We ran r2SCAN+rVV10 on LaPd2Al3 in P6/mmm and found that its principal component of the electric field gradient at the aluminum nucleus is -1.61 10²¹ V/m², its Al quadrupolar asymmetry parameter ηQ is 0.08 and its highest ²⁷Al NQR frequency is 1.71 MHz. When Lu3Al2 in P4/mbm (element: Al) is calculated with r2SCAN+rVV10, the principal component of the electric field gradient at the aluminum nucleus is 2.32 10²¹ V/m², the Al quadrupolar asymmetry parameter ηQ is 0.30, the ²⁷Al quadrupolar coupling constant is 8.23 MHz and the highest ²⁷Al NQR frequency is 2.43 MHz. We ran r2SCAN+rVV10 on NaAlSi in P4/nmm, No. 129 and found that its principal component of the electric field gradient at the aluminum nucleus is -0.31 10²¹ V/m², its Al quadrupolar asymmetry parameter ηQ is 0.00, its highest ²⁷Al NQR frequency is 0.33 MHz and its ²⁷Al quadrupolar coupling constant is 1.11 MHz. When Na2GaAlSi2 in P-6m2, No. 187 is calculated with r2SCAN+rVV10, the principal component of the electric field gradient at the aluminum nucleus is 6.01 10²¹ V/m², the Al quadrupolar asymmetry parameter ηQ is 0.00, the highest ²⁷Al NQR frequency is 6.39 MHz and the ²⁷Al quadrupolar coupling constant is 21.31 MHz.